crystal & space group & system & method & remark & result \\
\hline
CuAl2 & I4/mcm & Ag migration by the vacancy mechanism, on Al's site, paired with a vacancy of Al & r²SCAN & - & QTAIM charge of Ag in the ground-state configuration -0.27 e; local magnetic moment on Ag in the most stable configuration 0.0 Bohr magnetons; ground-state relaxation volume -3.5 Å^3; minimum Ag-Cu distance in the ground state 2.76 Å; minimum Ag-Al distance in the ground state 2.90 Å \\
amorphous Ta$_{2}$N with one added Ag atom & - & initially placed in the largest voids and relaxed, averaged over sites & r²SCAN & a learned potential made the glass & net Bader charge on Ag in the relaxed resting position -0.75 e; volume of the Bader basin of Ag at its resting site 18.7 Å^3; magnetic moment of Ag at its equilibrium site 0.0 Bohr magnetons; nearest-neighbour distance from Ag at its equilibrium position 2.53 Å \\
W$_{2}$C (ditungsten carbide) & P$\bar{3}$1m & Ag interstitial migration & r²SCAN & - & Q$_{B}$(Ag, TS) from Bader charge analysis -0.37 e; m_Ag at the TS 0.0 Bohr magnetons; V$_{rel}$ (saddle point) 17.9 Å^3; shortest Ag–C separation in the transition-state geometry 2.41 Å; shortest Ag–W separation in the transition-state geometry 2.42 Å \\
one Ag atom on free-standing monolayer 1H-TaS2 with one Ta vacancy & - & where it lands & rev-vdW-DF2 & - & Ag Bader charge 0.32 e; Hirshfeld magnetic moment of Ag 0.00 Bohr magnetons; N↑ − N↓ 0 Bohr magnetons; shortest Ag-S distance 2.32 Å; shortest Ag-Ta distance 3.31 Å \\
Ag_Ti substitutional defect in amorphous Ti$_{38}$B$_{25}$N$_{37}$ & - & unweighted average over sites & r²SCAN & a learned potential made the glass & Ag Bader charge 0.23 e; V$_{B}$(Ag) 16.9 Å^3; atomic magnetic moment of Ag 0.0 Bohr magnetons; nearest-neighbour distance from Ag 2.17 Å \\
zirconium(III) nitride (ZrN) & Fm$\bar{3}$m, No. 225 & Ag replacing N & r²SCAN & - & net Bader charge of silver -1.37 e; Ag magnetic moment 0.0 Bohr magnetons; V$_{rel}$ 16.8 Å^3; minimum Ag-Zr distance 2.53 Å; minimum Ag-N distance 3.28 Å \\
TiAlN$_{2}$ & I4$_{1}$/amd & Ag diffusion by exchange with a vacancy, ordered compound, not a random alloy, X_N–V_N pair (X = migrating atom) & r²SCAN & - & Q$_{B}$(Ag, TS) from Bader charge analysis -0.97 e; m_Ag at the TS 0.0 Bohr magnetons; V$_{rel}$ (saddle point) 20.5 Å^3; shortest Ag–Al separation in the transition-state geometry 2.32 Å; shortest Ag–Ti separation in the transition-state geometry 2.35 Å; shortest Ag–N separation in the transition-state geometry 2.59 Å \\
Ag adatom on free-standing O-doped 1H-WSe$_{2}$ monolayer (one upper-face Se replaced by O) & - & relaxed adsorption geometry, approach from above & r2SCAN+rVV10 & - & Ag Bader charge 0.20 e; Hirshfeld magnetic moment of Ag 0.55 Bohr magnetons; N↑ − N↓ 1 Bohr magnetons; shortest Ag-O distance 2.46 Å; shortest Ag-Se distance 3.01 Å \\